Simulation summary

Task: estimate the r²SCAN+rVV10 result for Ni₃O₆Zn₂ [#12].
Answer: volume per atom 9.6 Å^3/atom

Task: estimate the DFT (r2SCAN) result for gamma′-GaNi₃.
Answer: B_0 203 GPa

Q: What does DFT (r2SCAN) give for MgZn [Pm-3m]?
A: The magnetic moment per atom is 0.00 Bohr magnetons per atom.

Task: estimate the DFT-PBEsol result for As₃Ni₄P₅ [#146].
Answer: E_f -0.40 eV/atom

Q: What does DFT (r2SCAN) give for O₆PaRa₂Y [#87]?
A: The E_f is -3.58 eV/atom.

Q: What does DFT (r2SCAN) give for CuFe₂NaTe₄ [#8]?
A: The density is 4.88 g/cm^3, the decomposition energy (negative if stable) is 59 meV/atom and the atomisation energy per atom is 3.20 eV/atom.

Task: estimate the DFT-PBE result for YRh3 [Pm-3m].
Answer: E_f -0.47 eV/atom

Q: What does DFT (r2SCAN) give for InLaLiMg [#216]?
A: The density is 4.97 g/cm^3, the atomisation energy per atom is 2.77 eV/atom and the density of states at the Fermi level is 0.36 per eV per atom.

Q: What does r²SCAN+rVV10 give for RuOCl2F [Immm]?
A: The largest atomic magnetic moment is 1.13 μB, the saturation magnetic polarisation J_s is 0.00 T and the E(lowest non-FM order) − E(FM) is -220 meV per magnetic atom.

Q: What does DFT (r2SCAN) give for Ac₃AuO₆ [#10]?
A: The density is 9.51 g/cm^3, the decomposition energy (negative if stable) is -30 meV/atom and the atomisation energy per atom is 5.98 eV/atom.

Q: What does DFT (r2SCAN) give for Ba₂CeO₄ [#55]?
A: The magnetic moment per atom is 0.00 Bohr magnetons per atom.

Task: estimate the DFT (r2SCAN) result for alpha-AgF2 [Pbca].
Answer: magnetic moment per atom 0.00 Bohr magnetons per atom

Task: estimate the r²SCAN with independent particles and G0W0's gap, at 589 nm result for Be₂PRbS [#107] (gap: G0W0, wavelength: 589, thickness: 500).
Answer: index of refraction at λ = 589 nm (if hν is below the direct bandgap) 2.28 and double refraction at 589 nm (if that is longer than the direct-gap wavelength) 0.094

Task: estimate the DFT (r2SCAN) result for TaV2B2 [Pmc21].
Answer: E_f -0.77 eV/atom

Q: What does DFT (r2SCAN) give for Hf9Re4Al [P63/mmc]?
A: The density is 14.26 g/cm^3, the atomisation energy per atom is 6.81 eV/atom and the density of states at the Fermi level is 0.551 per eV per atom.

Task: estimate the r²SCAN+U+rVV10 result for ClFeO [#129].
Answer: magnetic moment per atom 0.00 Bohr magnetons per atom